[GGA-PBEsol] LuO6Sc3 (space group R-3): theoretical E_g (direct) = 3.966 eV
[N12-SX] tetragonal O3W (space group P4/nmm), +0.75% shear strain between [001] and [100]: theoretical E_g (direct) = 1.998 eV, strain energy = 0.162 meV/atom, σ_shear = 0.492 GPa; vs measured: unstrained O3W (P21/c): smallest direct gap = 3.5 eV (direct optical gap, photoelectrochemical)
[HSE06+D3(BJ)] Bi2Cu2O4Se2Zr (space group I4/mmm): theoretical E_g (direct) = 1.623 eV
[GGA-PBEsol] Ti4Ru2Fe4Ir2Zn3Ga (space group Fmm2), at 4 GPa: density of states within about 0.4 eV of the Fermi energy = 0.903 states/eV per atom, spin polarisation of the electronic states near the Fermi level = -55.43 %, maximum local spin moment = 1.333 μB
[r2SCAN+SOC] AuLuTe2 (space group R-3m): atomic volume = 28 Å3/atom
[r²SCAN] GaN4ScY2 (space group Cmmm), on the lattice of ScIn2GaN4: electron effective mass m* = 0.27 m_0
[DFT-LDA] Fe6GaTl (space group P4/mmm): atomic volume = 12 Å3/atom
[vdW-DF3-opt1] F6KPd (space group R-3m), -3.6% uniaxial strain along [1-100], other dimensions held: density of states within about 0.2 eV of the Fermi energy = 1.035 states/eV per atom